r2SCAN run on Ca2 K3 O6 Pt1 (C2/m, No. 12) finished: magnitude of m_s(Pt) with SOC = 0.14 Bohr magnetons, total spin moment M_spin with spin–orbit coupling (SOC) = 0.37 μB per formula unit
r2SCAN run on Co1 Sc4 Te1 (P21/m, No. 11) finished: magnitude of m_s(Co) with SOC = 0.29 Bohr magnetons
r2SCAN run on CsEuW2O8 (C2/c) finished: magnitude of m_s(Eu) with SOC = 5.94 Bohr magnetons
r2SCAN+U run on Co1 O8 Tc2 Tl1 (C2/m, No. 12) finished: magnitude of m_s(Co) with SOC = 2.46 Bohr magnetons, magnitude of m_s(Tc) with SOC = 0.17 Bohr magnetons, total spin moment M_spin with spin–orbit coupling (SOC) = 2.00 μB per formula unit
r2SCAN run on Pd9Pt2Bi (P4/mmm) finished: magnitude of m_s(Pt) with SOC = 0.14 Bohr magnetons, total spin moment M_spin with spin–orbit coupling (SOC) = 0.96 μB per formula unit
r2SCAN+U run on Ni1 O6 Pb1 Se2 (Pnma, No. 62) finished: magnitude of m_s(Ni) with SOC = 1.71 Bohr magnetons
r2SCAN+U run on Cl3 Mn1 Tl1 (Pnma, No. 62) finished: magnitude of m_s(Mn) with SOC = 4.47 Bohr magnetons
r2SCAN run on Hf1 N1 Ti2 Zn1 (P4/mmm, No. 123) finished: magnitude of m_s(Ti) with SOC = 0.26 Bohr magnetons, total spin moment M_spin with spin–orbit coupling (SOC) = 0.97 μB per formula unit
r2SCAN run on Bi1 Cu2 Gd1 O2 S2 (P4mm, No. 99) finished: magnitude of m_s(Gd) with SOC = 6.83 Bohr magnetons
r2SCAN run on Hf2CrIn (P4/mmm) finished: magnitude of m_s(Hf) with SOC = 0.15 Bohr magnetons, magnitude of m_s(Cr) with SOC = 0.78 Bohr magnetons
r2SCAN run on Gd1 Np1 O4 (P4/mmm, No. 123) finished: magnitude of m_s(Gd) with SOC = 6.84 Bohr magnetons, magnitude of m_s(Np) with SOC = 1.81 Bohr magnetons, total spin moment M_spin with spin–orbit coupling (SOC) = 8.85 μB per formula unit
r2SCAN+U run on Cl9 Cs3 Pu2 Sr1 (P-3m1, No. 164) finished: magnitude of m_s(Pu) with SOC = 5.29 Bohr magnetons, total spin moment M_spin with spin–orbit coupling (SOC) = 11.72 μB per formula unit
r2SCAN+rVV10 run on Bi2 Eu2 K1 Rb1 (P4mm, No. 99) finished: magnitude of m_s(Eu) with SOC = 6.90 Bohr magnetons, total spin moment M_spin with spin–orbit coupling (SOC) = 13.97 μB per formula unit
r2SCAN run on Ac1 Li1 Np1 O5 (C2/c, No. 15) finished: magnitude of m_s(Np) with SOC = 0.90 Bohr magnetons
r2SCAN+U run on Br2 Cl6 In3 U1 (C2/m, No. 12) finished: magnitude of m_s(U) with SOC = 2.54 Bohr magnetons
r2SCAN+U+rVV10 run on Cl2 Cr1 H12 I1 N4 (C2/m, No. 12) finished: magnitude of m_s(Cr) with SOC = 2.54 Bohr magnetons
r2SCAN run on Co1 Ru1 Ta1 Zn1 (F-43m, No. 216) finished: magnitude of m_s(Co) with SOC = 0.59 Bohr magnetons
r2SCAN+U run on Bi1 Cu2 La3 O8 (P4mm, No. 99) finished: magnitude of m_s(Cu) with SOC = 0.56 Bohr magnetons
r2SCAN+U run on Cd1 Mo1 O6 U1 (P42nm, No. 102) finished: magnitude of m_s(U) with SOC = 0.17 Bohr magnetons, magnitude of m_s(Mo) with SOC = 1.06 Bohr magnetons, total spin moment M_spin with spin–orbit coupling (SOC) = 1.98 μB per formula unit
r2SCAN+U run on F6 K1 Tl1 W1 (P-31c, No. 163) finished: magnitude of m_s(W) with SOC = 0.92 Bohr magnetons, total spin moment M_spin with spin–orbit coupling (SOC) = 1.92 μB per formula unit
r2SCAN run on Hf3NiRu2 (P4/mmm) finished: magnitude of m_s(Ni) with SOC = 0.62 Bohr magnetons
r2SCAN run on Cs1 F6 Re1 (R-3, No. 148) finished: magnitude of m_s(Re) with SOC = 0.88 Bohr magnetons, total spin moment M_spin with spin–orbit coupling (SOC) = 1.93 μB per formula unit
r2SCAN+U run on Br6 Na2 U1 (P-3m1, No. 164) finished: magnitude of m_s(U) with SOC = 1.84 Bohr magnetons, total spin moment M_spin with spin–orbit coupling (SOC) = 1.90 μB per formula unit
r2SCAN+U run on LaFe4Cm3O12 (Pm, No. 6) finished: magnitude of m_s(Fe) with SOC = 3.92 Bohr magnetons, size of the spin moment μ_S per curium atom with spin-orbit interaction included = 6.21 Bohr magnetons, total spin moment M_spin with spin–orbit coupling (SOC) = 6.83 μB per formula unit
r2SCAN run on Ca2 K1 O6 Pu1 (R3, No. 146) finished: magnitude of m_s(Pu) with SOC = 1.08 Bohr magnetons, total spin moment M_spin with spin–orbit coupling (SOC) = 0.96 μB per formula unit
r2SCAN+U run on Cu1 O4 Sn1 Zn1 (Imma, No. 74) finished: magnitude of m_s(Cu) with SOC = 0.71 Bohr magnetons
r2SCAN+rVV10 run on Cr1 K3 Sc3 Te8 (R-3m, No. 166) finished: magnitude of m_s(Cr) with SOC = 3.20 Bohr magnetons
r2SCAN run on Li2UTiS4 (P2/m) finished: magnitude of m_s(U) with SOC = 1.99 Bohr magnetons, magnitude of m_s(Ti) with SOC = 1.16 Bohr magnetons
r2SCAN run on Ni3Rh2Pt6 (P-1) finished: magnitude of m_s(Ni) with SOC = 1.03 Bohr magnetons, magnitude of m_s(Rh) with SOC = 0.94 Bohr magnetons, magnitude of m_s(Pt) with SOC = 0.38 Bohr magnetons, total spin moment M_spin with spin–orbit coupling (SOC) = 6.92 μB per formula unit
r2SCAN+rVV10 run on KAgUS3 (Cmcm) finished: magnitude of m_s(U) with SOC = 1.82 Bohr magnetons, total spin moment M_spin with spin–orbit coupling (SOC) = 1.90 μB per formula unit
r2SCAN+U+rVV10 run on Cl5 Ni1 Tl2 (P4/mmm, No. 123) finished: magnitude of m_s(Ni) with SOC = 1.09 Bohr magnetons
r2SCAN run on Fe1 Pd6 Pt5 (Immm, No. 71) finished: magnitude of m_s(Fe) with SOC = 3.58 Bohr magnetons, magnitude of m_s(Pd) with SOC = 0.26 Bohr magnetons, total spin moment M_spin with spin–orbit coupling (SOC) = 6.05 μB per formula unit